DFT results

formula  symmetry  method  result
monoclinic Sc5In3C4S4  #8  PET-OMat-S (machine-learned potential)  shear modulus (Hill average) 68.37 GPa; Young's modulus (Hill average) 171.1 GPa; highest zone-centre vibration of the computed cell 579.5 cm⁻¹; energy of mixing from Sc2CS and In2CS in the R-3m structure 21.24 meV/atom; Poisson's ratio (Hill average) 0.251; longitudinal speed of sound in a polycrystal 6.530 km/s
tetragonal PtNiSi  #129  MACE-MPA-0 (machine-learned potential)  shear modulus (Hill average) 42.28 GPa; Young's modulus (Hill average) 118.5 GPa; elastic constant C11 240.0 GPa; elastic constant C12 186.3 GPa; elastic constant C13 162.3 GPa; elastic constant C33 312.7 GPa
tetragonal V3PdCu  #107  MACE-MPA-0 (machine-learned potential)  shear modulus (Hill average) 57.73 GPa; Young's modulus (Hill average) 155.8 GPa; elastic constant C11 225.2 GPa; elastic constant C12 154.2 GPa; elastic constant C13 144.0 GPa; elastic constant C33 214.5 GPa
Ag2SiO3  Pmmn  SevenNet-0 (machine-learned potential)  shear modulus (Hill average) 26.67 GPa; Young's modulus (Hill average) 72.92 GPa; highest zone-centre vibration of the computed cell 996.7 cm⁻¹; Poisson's ratio (Hill average) 0.367; longitudinal speed of sound in a polycrystal 4.571 km/s; transverse speed of sound in a polycrystal 2.093 km/s